| Compound | Symmetry | Case | Functional | Remark | Result |
|---|---|---|---|---|---|
| ScAgSe2 | P3m1 | - | SCAN | - | reciprocal of the direction-averaged inverse hole effective mass 0.364 m0 |
| C5H5ClIN | P2_1/m | - | r2SCAN+D3(BJ) | doubtful | reciprocal of the direction-averaged inverse hole effective mass 3.347 m0 |
| Ba3V2O8 | R-3m | -1% biaxial strain in the (0001) plane | DFT (PBEsol) | - | reciprocal of the direction-averaged inverse hole effective mass 2.165 m0; strain energy 1.465 meV/atom; mean in-plane stress σ∥ (positive = tensile) -1.297 GPa |
| Sr2TeI2 | P-3m1 | - | MVS | - | reciprocal of the direction-averaged inverse hole effective mass 0.745 m0; median energy of optical transitions 7.101 eV |
| GaAlP2Te4Se4 | P1 | uniaxially strained by +0.5% along [100] | GLLB-SC | doubtful | reciprocal of the direction-averaged inverse hole effective mass 0.573 m0 |
| Bi2CuAgO2Se2 | P-4m2 | - | LAK | doubtful | reciprocal of the direction-averaged inverse hole effective mass 1.121 m0 |
| GaInRb2As2O | Cm | P = 1 GPa | WC | doubtful | reciprocal of the direction-averaged inverse hole effective mass 0.312 m0 |
| dibromogermane | C2/m | lattice fixed to that of GeH2Cl2 | DFT (LDA) | doubtful: it relaxed to a cell whose proportions differ from the given one's by over 8% | reciprocal of the direction-averaged inverse hole effective mass 0.995 m0 |
| C10H6F6N2O2 | P-1 | - | DFT (LDA) | doubtful | reciprocal of the direction-averaged inverse hole effective mass 5.778 m0 |
| C18H10Cl2O2Se2 | P-1 | - | HSE06+D3 | doubtful | reciprocal of the direction-averaged inverse hole effective mass 5.643 m0 |
| PdS5 | C2/m | - | DFT (PBEsol) | doubtful: the gap is so narrow that the bands may be inverted | reciprocal of the direction-averaged inverse hole effective mass 0.200 m0 |
| scheelite strontium tungstate | - | uniaxially strained by +1.5% along [110] | AK13 | doubtful | reciprocal of the direction-averaged inverse hole effective mass 3.288 m0 |
| Ge3AsO4F3 | P1 | - | DFT (PBEsol) | - | reciprocal of the direction-averaged inverse hole effective mass 2.137 m0 |
| ZnSn2O2Cl2 | C2/m | - | TASK | - | reciprocal of the direction-averaged inverse hole effective mass 0.962 m0 |
| C13H10N4O5 | C2 | - | rVV10 | doubtful | reciprocal of the direction-averaged inverse hole effective mass 3.400 m0 |
| LiAs3O8 | C2/m | ε_biax = +3% in the (001) plane | DFT (r2SCAN) | doubtful | reciprocal of the direction-averaged inverse hole effective mass 2.592 m0 |
| CoNaCs2C6N6 | Fm-3m | - | rSCAN | doubtful | reciprocal of the direction-averaged inverse hole effective mass 4.562 m0 |
| HfAl2MgO6 | R3 | - | DFT (PBEsol) | doubtful | reciprocal of the direction-averaged inverse hole effective mass 1.095 m0 |
| Pb4GeSe2Te3 | I4mm | - | DFT (PBEsol) | - | reciprocal of the direction-averaged inverse hole effective mass 0.131 m0 |
| As3N5 | C2/c | P = 5 GPa | DFT (PBEsol) | - | reciprocal of the direction-averaged inverse hole effective mass 0.895 m0 |
| CClN | Pmmn | P = 3 GPa | DFT (LDA) | - | reciprocal of the direction-averaged inverse hole effective mass 1.758 m0 |
| wolframite-type scandium tantalate | - | uniaxially strained by +1.2% along [010] | TM | doubtful | reciprocal of the direction-averaged inverse hole effective mass 3.912 m0 |
| C5FeO5 | C2/c | at 4 GPa | rVV10 | doubtful | reciprocal of the direction-averaged inverse hole effective mass 5.140 m0 |
| InHg2CsTe4 | I222 | - | DFT (PBEsol) | - | reciprocal of the direction-averaged inverse hole effective mass 0.684 m0; polycrystalline shear modulus in the Voigt-Reuss-Hill approximation 6.88 GPa; E_VRH 17.65 GPa; Voigt-Reuss-Hill Poisson ratio ν_VRH 0.282; longitudinal acoustic velocity (polycrystalline average) 1.911 km/s |